First-principles data

When MoF5* + SiCl3* → MoF4* + SiCl3F* on Mo5Si3(110) (Si termination) is calculated with rev-vdW-DF2 (remark: a much lower path may exist; further bonds break past the saddle), the r(Mo···F) of the scissile bond in the transition structure is 2.38 Å, the F-Si bond length in the transition state (forming bond) is 2.40 Å, the ν_imag of the transition state (magnitude, slab frozen) is 220 cm-1, the net charge on the adsorbate at the saddle point (Bader partitioning) is -2.36 e and the change in forward activation energy on including zero-point energy is -0.05 eV.